Calculated properties

When hexagonal ZrBr3 (No. 193) is calculated with DFT-LDA (remark: doubtful), the electronic density of states near the Fermi level (within about 0.4 eV) is 0.288 states/eV per atom.
When monoclinic La3Al11 (No. 12) is calculated with DFT (PBE), the electronic density of states near the Fermi level (within about 0.4 eV) is 0.333 states/eV per atom.
When monoclinic ordered Sn2.5Ge0.5C2 (No. 8) is calculated with r2SCAN meta-GGA, the electronic density of states near the Fermi level (within about 0.4 eV) is 0.159 states/eV per atom.
When rhombohedral V3MoO6 (No. 146) is calculated with PBE+D2, the electronic density of states near the Fermi level (within about 0.4 eV) is 0.444 states/eV per atom, the spin polarization near EF is 25.30 % and the largest single-site spin moment (m_max) is 0.992 Bohr magnetons.
When Nb substituting for Hf in Ti2HfCN2 (P3m1) (1 in 4) is calculated with r2SCAN meta-GGA, the electronic density of states near the Fermi level (within about 0.4 eV) is 0.364 states/eV per atom.
When a bismuth dopant on a tin site (site 3 of 4) in trigonal ordered Sn0.5Ge0.5 (No. 156) (6.25% Bi-doped) is calculated with revPBE+D3(BJ), the electronic density of states near the Fermi level (within about 0.4 eV) is 0.171 states/eV per atom.
We ran PBE+U on a silver dopant on a lithium site in tetragonal Li2HfVO4 (No. 123) (25% Ag-doped) and found that its electronic density of states near the Fermi level (within about 0.4 eV) is 0.110 states/eV per atom, its spin polarization near EF is 49.96 %, its total spin magnetic moment of the cell is 5.458 Bohr magnetons and its largest single-site spin moment (m_max) is 2.399 Bohr magnetons.
We ran vdW-DF-C09 on a neutral missing iridium atom (site 2 of 2) in monoclinic Ir2PtNiSi4 (No. 6) (simulation box of 32 atoms) and found that its electronic density of states near the Fermi level (within about 0.4 eV) is 0.261 states/eV per atom.
We ran DFT (PBE) on a lutetium dopant on a silver site in Heusler LiAg2In (1/16 substitution) and found that its electronic density of states near the Fermi level (within about 0.4 eV) is 0.340 states/eV per atom.
When a neutral germanium-on-silicon antisite (next to 3 Ge and 1 Sn) in trigonal SnGeSi (No. 156) (simulation box of 24 atoms) is calculated with DFT-LDA (remark: doubtful), the electronic density of states near the Fermi level (within about 0.4 eV) is 0.067 states/eV per atom.
We ran rev-vdW-DF2 on a neutral missing titanium atom (next to 12 Co, 2 Nb and 2 Ti) in tetragonal Ti3NbCo8 (No. 115) (simulation box of 24 atoms) and found that its electronic density of states near the Fermi level (within about 0.4 eV) is 1.391 states/eV per atom.
When a hafnium dopant on a titanium site in rhombohedral TiTaW2Mo4 (No. 166) (1/4 substitution) is calculated with DFT-LDA, the electronic density of states near the Fermi level (within about 0.4 eV) is 0.585 states/eV per atom.
We ran r2SCAN meta-GGA on a neutral chromium-on-nickel antisite in spinel NiCr2O4 (No. 227) (simulation box of 28 atoms) (remark: doubtful: the cells may differ in a second way, such as a distortion that only some of them made, so their differences needn't come from the stated change) and found that its electronic density of states near the Fermi level (within about 0.4 eV) is 0.312 states/eV per atom.
We ran DFT (PBE) on a neutral missing manganese atom in rhombohedral MnFe2Ge (No. 166) (simulation box of 32 atoms) and found that its electronic density of states near the Fermi level (within about 0.4 eV) is 0.847 states/eV per atom, its spin polarization near EF is 11.48 %, its total spin magnetic moment of the cell is 2.989 Bohr magnetons and its largest single-site spin moment (m_max) is 2.522 Bohr magnetons.
When a neutral missing tellurium atom (next to 1 Ga and 3 Li) in rhombohedral LiGaTe2 (No. 160) (simulation box of 28 atoms) is calculated with AM05, the electronic density of states near the Fermi level (within about 0.4 eV) is 0.055 states/eV per atom.
We ran DFT (PBEsol) on a neutral lattice vacancy in beta-tin Si (simulation box of 32 atoms) and found that its electronic density of states near the Fermi level (within about 0.4 eV) is 0.354 states/eV per atom.